First-principles data

formula & space group & system & method & ⁶⁹Ga quadrupole coupling constant [MHz] & spin density integrated over the atom's Voronoi cell [electrons] \\
\hline
β-Ga$_{2}$O$_{3}$ & No. 12 & complex of lithium on the gallium site and silicon on the gallium site, charge 0, spin 1/2, on the Ga site with 4 O at a mean 1.84 Å and the Ga site with 4 O at a mean 1.84 Å, about C1 symmetry, nucleus: Ga with 4 O at 1.81 to 1.89 Å, 1.89 Å from the atom with the most spin & PBEsol on HSE06 geometries & -20.8 & -0.004 \\
wurtzite GaN & P63mc & In on Ga's site next to Mn on Ga's site, charge +1, spin 3/2, about C1 symmetry, nucleus: Ga with 4 N at 1.92 to 1.95 Å, 3.26 Å from the atom with the most spin & r2SCAN on HSE06 geometries & 10.6 & 0.015 \\